Simulation summary

We ran r²SCAN on PdPt₄Zn₂ in R3̄m and found that its PDOS(EF) of palladium 4d orbitals per eV per atom of Pd is 1.03, its PDOS(EF) of platinum 5d orbitals per eV per atom of Pt is 0.60 and its PDOS(EF) of zinc 3d orbitals per eV per atom of Zn is 0.007. When Ca₅Si₂N₆ in C2/c is calculated with r²SCAN, the average Ca Bader charge is 1.47 e, the average Si Bader charge is 3.09 e and the average N Bader charge is -2.26 e.